{"formula": "InTe", "sg": "R-3m", "case": "two-dimensional (2D) nanosheet, 3L", "xc": "r2SCAN+D3(BJ)", "hole conductivity effective mass (directional harmonic mean) [m₀]": 2.356}